DFT results

* an extra Cl atom in amorphous Ru50Ta50, in one cell, at the highest saddle of the easiest endless path, with nearby atoms Ru 2.24, Ta 2.32, Ta 2.36, Ta 2.37, Ru 2.68, Ta 2.92 Å away: DFT-r2SCAN (remark: a learned potential made the glass) Bader charge of Cl -0.89 e, rough partial volume of Cl 20.1 Å³, largest displacement of a host atom (one of Ta) 0.63 Å
* Mo(110) (clean surface), Cl atom (bonded to Si) of intact adsorbed Si(nPr)Cl3, at a coverage of 0.89/nm²: r2SCAN on r2SCAN+rVV10 geometries (remark: at best metastable, as a reacted form is lower) Bader charge of Cl (ground state) -0.74 e
* Ru(0001) (clean surface), Cl atom (bonded to 3 Ru of the surface; one of 3 alike) of reacted Si2Cl6 (split into ClSi (on Ru), 3 × Cl (on Ru) and Cl2Si (on Ru)), at a coverage of 0.99/nm²: r2SCAN on r2SCAN+rVV10 geometries (remark: other products may be lower) Bader charge of Cl (ground state) -0.45 e, Bader charge of Cl (with the core hole, counting its charge) -0.02 e, adsorbate's gain of Bader electrons with the core hole (which overstates the charge transfer) 0.71, range of the initial-state Cl 2p3/2 shifts over the like atoms (highest less lowest) 0.36 eV
* silicon (100) surface in the 2×1 reconstruction with one chlorine atom bonded to each dimer atom, surface Cl atom (bonded to Zr of the adsorbate; 0.2 Å above the adsorbate-free surface's top heavy atom) beside reacted Zr(NMe2)4 (split into C6H18ClN3Zr (with Cl from the slab, with no bond to the surface) and C2H6N (on Si)), at a coverage of 0.85/nm²: r2SCAN on r2SCAN+rVV10 geometries (remark: other products may be lower) Bader charge of Cl (ground state) -0.70 e, Bader charge of Cl (with the core hole, counting its charge) -0.04 e
* Cu (copper) in Fm$\bar{3}$m, vacancy-trapped chlorine, Cl at a site neighboring 12 Cu: DFT-r2SCAN Bader charge of Cl -0.60 e, Bader volume of Cl 15.4 Å³
* F/a-Al$_2$O$_3$ at 7.2 F atoms nm⁻², Cl atom (bonded to Al, and to Al of the surface) of intact adsorbed AlMe2Cl, at a coverage of 0.90/nm²: r2SCAN on r2SCAN+rVV10 geometries (remark: one small patch, and a learned potential made the glass; the surface is metastable, as it has a lower form; a bond of the surface opens) Bader charge of Cl (ground state) -0.83 e, Bader charge of Cl (with the core hole, counting its charge) -0.03 e, adsorbate's gain of Bader electrons with the core hole (which overstates the charge transfer) 0.11
* bare monoclinic HfO2(-111), Cl atom (bonded to Hf of the surface) of the adsorbed product of the step SiMe3Cl → SiMe3* + Cl*, coverage 0.76 per nm²: r2SCAN on r2SCAN+rVV10 geometries (remark: the product may have lower forms) Bader charge of Cl (ground state) -0.70 e, Bader charge of Cl (with the core hole, counting its charge) 0.05 e, adsorbate's gain of Bader electrons with the core hole (which overstates the charge transfer) 0.22
* bare amorphous InGaZnO4, Cl atom (bonded to Ga, and to Zn of the surface) of intact adsorbed GaCl3, coverage 0.86 per nm²: r2SCAN on r2SCAN+rVV10 geometries (remark: one small patch, and a learned potential made the glass; partly dissociated, with a bond stretched by over 18%) Bader charge of Cl (ground state) -0.60 e, Bader charge of Cl (with the core hole, counting its charge) 0.06 e, adsorbate's gain of Bader electrons with the core hole (which overstates the charge transfer) 0.26
* pristine TiN (100) facet, Cl atom (bonded to Si, and to Ti of the surface; one of 2 alike) of intact adsorbed SiH2Cl2, at a coverage of 0.86/nm²: r2SCAN on r2SCAN+rVV10 geometries (remark: at best metastable, as a reacted form is lower) Bader charge of Cl (ground state) -0.76 e, Bader charge of Cl (with the core hole, counting its charge) -0.09 e, adsorbate's gain of Bader electrons with the core hole (which overstates the charge transfer) 0.56
* Ir(111) slab with a p(2×2) array of O adatoms in threefold fcc positions (¼ monolayer), Cl atom (bonded to Al, and to Ir of the surface) of intact adsorbed AlMe2Cl, at a coverage of 0.98/nm²: r2SCAN on r2SCAN+rVV10 geometries (remark: at best metastable, as a reacted form is lower) Bader charge of Cl (ground state) -0.60 e, Bader charge of Cl (with the core hole, counting its charge) -0.04 e, adsorbate's gain of Bader electrons with the core hole (which overstates the charge transfer) 0.43
* clean NiSi(010) slab (Miller indices referred to the Pnma cell with b shortest), Cl atom (bonded to Sn) of intact adsorbed SnCl4, at a coverage of 0.89/nm²: r2SCAN on r2SCAN+rVV10 geometries (remark: the thin slab distorts; the surface is metastable, as it has a lower form; partly dissociated, with a bond stretched by over 18%; at best metastable, as a reacted form is lower; a charge-transfer final state, so the main line may lie higher) Bader charge of Cl (with the core hole, counting its charge) 0.03 e, adsorbate's gain of Bader electrons with the core hole (which overstates the charge transfer) 0.64
* bare NiAl(110), Cl atom (in CH3Cl2Si; bonded to Si; one of 2 alike) of reacted SiMeCl3 (split into CH3Cl2Si (on Ni) and Cl (on Al and Ni)), coverage 1.08 per nm²: r2SCAN on r2SCAN+rVV10 geometries (remark: other products may be lower) Bader charge of Cl (ground state) -0.79 e, Bader charge of Cl (with the core hole, counting its charge) -0.09 e, adsorbate's gain of Bader electrons with the core hole (which overstates the charge transfer) 0.61, range of the initial-state Cl 2p3/2 shifts over the like atoms (highest less lowest) 0.14 eV
* α-cristobalite SiO$_2$(101) with 4.9 Q³ silanols/nm², Cl atom (in Cl3HOTa; bonded to Ta; Cl-Ta 2.38 Å; one of 2 alike) of the adsorbed product of the step O-TaCl4* + H2O → O-TaCl3(OH)* + HCl (earlier: TaCl5 binds at O-H and loses Cl as HCl), at a coverage of 0.61/nm²: r2SCAN on r2SCAN+rVV10 geometries (remark: the product may have lower forms) Bader charge of Cl (ground state) -0.60 e, Bader charge of Cl (with the core hole, counting its charge) 0.08 e, adsorbate's gain of Bader electrons with the core hole (which overstates the charge transfer) 0.19, range of the initial-state Cl 2p3/2 shifts over the like atoms (highest less lowest) 0.22 eV
* Si$_{0.5}$Ge$_{0.5}$(100) with Si–OH and Ge–H on every dimer, alternating sides along the dimer row, Cl atom (bonded to Mo; one of 2 alike) of intact adsorbed MoO2Cl2, at a coverage of 0.82/nm²: r2SCAN on r2SCAN+rVV10 geometries (remark: one random arrangement of the alloy; at best metastable, as a reacted form is lower; less sure, as electrons probably drifted into a level that the hole pulls down) Bader charge of Cl (with the core hole, counting its charge) 0.11 e, adsorbate's gain of Bader electrons with the core hole (which overstates the charge transfer) 0.31
* OH/H-terminated Ge(100)-(2×1) (one of each per dimer, all OH on the same side of the dimer row), Cl atom (in ClMoO2; bonded to Mo) of the adsorbed product of the step O-H* + MoO2Cl2 → O-MoO2Cl* + HCl, at a coverage of 0.78/nm²: r2SCAN on r2SCAN+rVV10 geometries (remark: the product may have lower forms; less sure, as electrons probably drifted into a level that the hole pulls down) Bader charge of Cl (with the core hole, counting its charge) 0.11 e, adsorbate's gain of Bader electrons with the core hole (which overstates the charge transfer) 0.29
* Rh(111) (clean surface), Cl atom (in Cl4Mo; bonded to Mo, and to 2 Rh of the surface; one of 2 alike) of the adsorbed product of the step MoCl5 → MoCl4* + Cl*, at a coverage of 1.01/nm²: r2SCAN on r2SCAN+rVV10 geometries (remark: the product may have lower forms) Bader charge of Cl (ground state) -0.51 e, Bader charge of Cl (with the core hole, counting its charge) -0.04 e, adsorbate's gain of Bader electrons with the core hole (which overstates the charge transfer) 0.69
* pristine (0001) facet of β-phase Si$_3$N$_4$, Cl atom (bonded to Si, and to Si of the surface; Cl-Si 2.20 Å, Cl-surface Si 2.26 Å; one of 2 alike) of intact adsorbed SiCl4, at a coverage of 0.67/nm²: r2SCAN on r2SCAN+rVV10 geometries (remark: the surface is metastable, as it has a lower form; at best metastable, as a reacted form is lower) Bader charge of Cl (ground state) -0.74 e, Bader charge of Cl (with the core hole, counting its charge) -0.06 e, adsorbate's gain of Bader electrons with the core hole (which overstates the charge transfer) 0.26, range of the initial-state Cl 2p3/2 shifts over the like atoms (highest less lowest) 0.19 eV
* bare RuAl(110), Cl atom (bonded to Al and 2 Ru of the surface) of reacted AlCl3 (split into AlCl2 (on Ru) and Cl (on Al and Ru)), coverage 1.00 per nm²: r2SCAN on r2SCAN+rVV10 geometries (remark: other products may be lower) Bader charge of Cl (ground state) -0.64 e, Bader charge of Cl (with the core hole, counting its charge) -0.12 e, adsorbate's gain of Bader electrons with the core hole (which overstates the charge transfer) 0.54
* pristine GaN (10$\bar{1}$0) facet, Cl atom (in Cl3Hf; bonded to Hf, and to Ga of the surface; one of 2 alike) of the adsorbed product of the step HfCl4 → HfCl3* + Cl*, at a coverage of 1.01/nm²: r2SCAN on r2SCAN+rVV10 geometries (remark: the product may have lower forms) Bader charge of Cl (ground state) -0.64 e, Bader charge of Cl (with the core hole, counting its charge) 0.04 e, adsorbate's gain of Bader electrons with the core hole (which overstates the charge transfer) 0.27
* pristine CoSi$_2$(111) terminated by a complete Si–Co–Si triple layer, Cl atom (bonded to Si of the surface) of reacted ClF3 (split into Cl (on Si) and 3 × F (on Si)), at a coverage of 0.91/nm²: r2SCAN on r2SCAN+rVV10 geometries (remark: other products may be lower) Bader charge of Cl (ground state) -0.74 e, Bader charge of Cl (with the core hole, counting its charge) -0.06 e, adsorbate's gain of Bader electrons with the core hole (which overstates the charge transfer) 0.36
* excess chlorine atom in a-Ti$_{37}$Al$_{27}$C$_{36}$, in one cell, at the highest saddle of the easiest endless path, with nearby atoms Al 2.35, Al 2.44, Ti 2.46, Ti 2.47, Ti 2.86 Å away: DFT-r2SCAN (remark: a learned potential made the glass) Bader charge of Cl -1.13 e, rough partial volume of Cl 19.9 Å³, largest displacement of a host atom (one of Al) 1.38 Å
* fluorinated wurtzite ZnO(10-10), with 11.9 F per nm², Cl atom (bonded to 3 Zn of the surface) of reacted MoO2Cl2 (split into ClMoO2 (on F, O and Zn) and Cl (on Zn)), at a coverage of 0.75/nm²: r2SCAN on r2SCAN+rVV10 geometries (remark: the surface is metastable, as it has a lower form; other products may be lower) Bader charge of Cl (ground state) -0.59 e, Bader charge of Cl (with the core hole, counting its charge) 0.04 e, adsorbate's gain of Bader electrons with the core hole (which overstates the charge transfer) 0.33
* bare anatase TiO2(101), Cl atom (bonded to Ti of the surface) of the adsorbed product of the step MoO2Cl* → MoO2* + Cl* (earlier: MoO2Cl2 dissociates at its bond to Cl), coverage 0.86 per nm²: r2SCAN on r2SCAN+rVV10 geometries (remark: the product may have lower forms) Bader charge of Cl (ground state) -0.52 e, Bader charge of Cl (with the core hole, counting its charge) 0.10 e, adsorbate's gain of Bader electrons with the core hole (which overstates the charge transfer) 0.36